First-principles data

r2SCAN+rVV10 run on tetragonal (P42/nmc) ZrO2 with Dy on 12.5% of the cation sites and compensating vacancies on 3.12% of the O sites, stress-free, one quasi-random Zr28Dy4O62 cell finished: average Bader charge per Dy atom = 2.22 e, average Bader charge per Zr atom = 2.69 e, average Bader charge per O atom = -1.36 e
r2SCAN+rVV10 run on P42/nmc tetragonal HfO2, Dy on 18.8% of cation sites, compensating O vacancies on 4.69% of O sites, cell and ions relaxed to zero stress, single Hf26Dy6O61 SQS cell (remark: the tetragonal cell is distorted, and is tetragonal only on average; nearer to cubic than to tetragonal) finished: average Bader charge per Dy atom = 2.22 e, average Bader charge per Hf atom = 2.73 e, average Bader charge per O atom = -1.38 e
r2SCAN+rVV10 run on Dy-doped monoclinic Hf0.5Zr0.5O2 (P21/c) with Dy on 12.5% of cation sites and charge-compensating vacancies on 3.12% of O sites, cell and ions relaxed to zero stress, single Hf14Zr14Dy4O62 SQS cell finished: average Bader charge per Dy atom = 2.20 e, average Bader charge per Hf atom = 2.71 e, average Bader charge per Zr atom = 2.68 e, average Bader charge per O atom = -1.36 e
r2SCAN+rVV10 run on monoclinic (P21/c) Hf0.5Zr0.5O2 with Dy on 18.8% of the cation sites and compensating vacancies on 4.69% of the O sites, stress-free, one quasi-random Hf13Zr13Dy6O61 cell finished: average Bader charge per Dy atom = 2.19 e, average Bader charge per Hf atom = 2.72 e, average Bader charge per Zr atom = 2.66 e, average Bader charge per O atom = -1.36 e
r2SCAN+rVV10 run on P42/nmc tetragonal Hf0.5Zr0.5O2, Dy on 6.25% of cation sites, compensating O vacancies on 1.56% of O sites, cell and ions relaxed to zero stress, single Hf15Zr15Dy2O63 SQS cell finished: average Bader charge per Dy atom = 2.22 e, average Bader charge per Hf atom = 2.73 e, average Bader charge per Zr atom = 2.70 e, average Bader charge per O atom = -1.36 e